* W adatom on freestanding 1L-WSe2 (2H, biaxial strain ε = +4%): HSE06 hybrid DFT (remark: the adatom has sunk in, nearly as a split interstitial; the same atoms are lower as another defect; not checked against measurements) neutral defect formation energy referenced to bcc W 5.44 eV, E^f(q = 0) at the W-rich limit 5.44 eV, E^f(q = 0) at the Se-rich limit 7.25 eV